Task: estimate the PBEsol result for the 180° domain wall on (010) in polar orthorhombic (Pca21) ZrO2 (with the tetragonal pattern reversed and the polar layers shifted by half a cell) (remark: not checked against measurements; the cell's two walls differ).
Answer: wall energy 293.7 mJ/m² and barrier for the whole wall to move one step (with oxygen staying in its cation tetrahedron) 328.3 mJ/m²

Q: What does ωB97M-V/SMD//B3LYP-D4 give for the second transition state for cleavage of the Si–Sn bond in the SiGeSn cluster model Si(OH)3-SnH3 by HF2⁻ in water (3 further explicit waters, etchant at 1 mol/L, associative path; at this point: Si-Sn breaks)?
A: The Si-Sn Wiberg bond order (bond to the leaving group) is 0.42, the intrinsic atomic orbital charge on the central Si is 1.82 e and the intrinsic atomic orbital charge on the leaving Sn is -0.05 e.

Q: What does r²SCAN + Boltzmann transport with a constant mean free path give for Heusler Pd2ScAl (r2SCAN structure) (remark: this method missed its lab check; the lattice has imaginary phonons at 295 K in one or more functionals)?
A: The ordinary weak-field Hall coefficient at 295 K (negative if electron-like) is 1.36 ×10⁻¹⁰ m³/C.

Task: estimate the HSE06 ΔSCF on r²SCAN geometries result for an O atom (neighbours Zn at 1.96 Å (which has 4 O), Zn at 1.97 Å (4 O), In at 2.06 Å (4 O); 2.31 Å from the defect) at interstitial H (charge -1; as H on metal; nearest metals In at 1.8 Å, Zn at 2.0 Å, In at 2.2 Å, In at 2.7 Å and Zn at 2.8 Å) in amorphous InGaZnO4 (remark: not checked against measurements; a learned potential made the glass; usually not the lowest form at this charge; without the cell's charged background, about 0.2 eV higher per unit of positive charge).
Answer: core-level O 1s binding-energy shift (relative to its element's mean in the defect-free film) -0.83 eV

Task: estimate the transition-state theory on rev-vdW-DF2//r²SCAN+rVV10 result for trimethylaluminium adsorbed on a full inhibitor layer of (dimethylamino)trimethylsilane (bound by SiMe3(NMe2) → SiC5H14N* + ½ H2; 2.0 per nm²), less one molecule per cell, on bare tungsten(110) (1.48 nm² cell, gas at 10 Pa) (remark: not checked against measurements; with estimated vibrations).
Answer: log10 of the equilibrium fractional coverage by the intact molecule, ignoring reactions (250 °C) 0.0

Task: estimate the transition-state theory on HSE06-D3(BJ)//r²SCAN+rVV10 result for the reaction O-H* + Zr(NMe2)4 → O-Zr(NMe2)3* + HNMe2 (Zr(NMe2)4 = tetrakis(dimethylamido)zirconium) at a full inhibitor layer of acetic acid (bound by AcOH + OH* → C2H3O2* + H2O; 3.4 per nm²), less one molecule per cell, on amorphous SiO2 with 4.1 OH per nm² (1.45 nm² cell, gas at 10 Pa) (remark: not checked against measurements; one patch of a glass that a learned potential made; the slab has a lower form; with estimated vibrations).
Answer: Arrhenius activation energy of desorption of the gaseous product (250 °C) 0.61 eV and log10 of the rate constant of desorption of the gaseous product in s⁻¹ (250 °C) 11.5

Q: What does ωB97M-V/C-PCM//B3LYP-D4 give for Ge–Si oxidation by ClO⁻(aq) in SiGe modeled as the Ge(SiH3)(OH)2-SiH3 cluster (3 further explicit waters, etchant at 1 mol/L, multistep oxidation) (remark: this method missed its lab check; ωB97M-V's barriers for Ge and SiGe are far above those from measured etch rates)?
A: The Gibbs energy barrier at 25 °C (largest rise from the reactants or any minimum reached first) is 33.5 kJ/mol and the log10 of the Eyring rate per bond in s⁻¹ (25 °C, 1 mol/L of etchant) is 6.9.

Q: What does a collision-limit estimate on CCSD(T)//PBE0-D3(BJ) give for the gas-phase reaction TaCl3 → TaCl2 + Cl (remark: not checked against measurements; a ground state's spin is unsure)?
A: The log10 of an upper bound on the high-pressure rate constant in s⁻¹ (200 °C) is -34.4, the log10 of an upper bound on the high-pressure rate constant in s⁻¹ (300 °C) is -25.6 and the log10 of an upper bound on the high-pressure rate constant in s⁻¹ (400 °C) is -19.3.

Task: estimate the r2SCAN result for one impact of a neutral 5 eV Ar atom on graphite cut parallel to the (0001) plane (incident at 60° from the normal, on a line that passes 1.42 Å from C at the top and 1.17 Å from C at the top, slab at 0 K, at the moment of the greatest force on the projectile) (remark: not checked against measurements; one trajectory, not a mean).
Answer: potential energy (relative to the slab at rest and the projectile far away) 1.02 eV

Q: What does transition-state theory on rev-vdW-DF2//r²SCAN+rVV10 (no better than guessing on published processes) give for the initial uptake of bis(acetylacetonato)dicarbonylruthenium after the inhibitor aniline (100 Pa; a full layer wherever it stays) on clean Ru(0001) vs. methylated amorphous SiO2 as a proxy for SiOCH, with Si-CH3 and OH densities of 2.8 and 1.4 nm⁻² (precursor at 10 Pa) (remark: this method missed its lab check on sticking probabilities; first steps on ideal surfaces, not a film's selectivity; one patch of a glass that a learned potential made; the slab may have a lower form; this approach missed its lab check on selectivity; uptake on Ru(0001) may be too high; uptake on SiOCH is rough)?
A: The log10 of the uptake rate on Ru(0001) over that on SiOCH (150 °C) is 12.4 and the log10 of the uptake rate on Ru(0001) over that on SiOCH (250 °C) is 11.2.

Task: estimate the LAK on r²SCAN geometries result for a Ga atom (neighbours O at 1.83, 1.91, 1.91, 1.92 and 2.15 Å; nearest metal Ga at 2.96 Å; 4.05 Å from the defect) at an O vacancy (charge +1; the missing O was bonded to 3 Ga; nearest metals Ga at 1.7 Å, Ga at 2.0 Å, Ga at 2.3 Å, Ga at 3.1 Å and Ga at 3.2 Å) in amorphous Ga2O3 (remark: a learned potential made the glass; this form is never the stable one in HSE06).
Answer: net s spin on the atom (in its PAW sphere) 0.002 electrons, net p spin on the atom (in its PAW sphere) 0.002 electrons and net d spin on the atom (in its PAW sphere) 0.001 electrons

Task: estimate the r²SCAN+rVV10 result for a wurtzite Al0.67Sc0.33N(0001) capacitor with Zr(0001) electrodes under short-circuit boundary conditions (8 cation planes thick, ordered alloy with zigzag chains of the rarer cation, hcp Zr strained to fit the film, single domain, at the interface that the polarization points toward) (remark: not checked against measurements; an interface reacted).
Answer: areal density of contacts from the film's Sc to the electrode's Zr 10.9 per nm², shortest length of contacts from the film's Sc to the electrode's Zr 3.21 Å and mean length of contacts from the film's Sc to the electrode's Zr 3.23 Å